Within hybrid DFT (HSE06), a Te atom occupying a Sb lattice site adjacent to a Te atom occupying a Sb lattice site in cubic gallium(III) antimonide is found to have a pairing energy (Fermi level at the valence band maximum, energy cost of separating the pair) of -0.22 eV, a pairing energy (Fermi level in the middle of the gap, energy cost of separating the pair) of -0.22 eV, a pairing energy (Fermi level at the conduction band minimum, energy cost of separating the pair) of -0.22 eV and a pairing energy (neutral pair from neutral constituents, energy cost of separating the pair) of -0.22 eV.
Within DD-RSH-CAM, a Nb atom occupying a W lattice site in 3R-tungsten(IV) sulfide (R3m, No. 160) is found to have a charge-state transition level (0/-) referenced to the VBM of 0.09 eV and a charge-state transition level (0/-) under the CBM of 1.54 eV.